Simulation summary

Q: What does PBEsol on HSE06 geometries give for interstitial O in wurtzite GaN (P63mc) (charge -1, spin 1/2, about Cs symmetry, nucleus: Ga with 4 N at 1.83 to 1.97 Å, 1.83 Å from the atom with the most spin) (remark: this charge is never the stable one; the isotropic part lacks core polarization)?
A: The isotropic ⁶⁹Ga hyperfine coupling a is -73.6 MHz and the axial ⁶⁹Ga hyperfine coupling b (A∥ = a + 2b) is 3.57 MHz.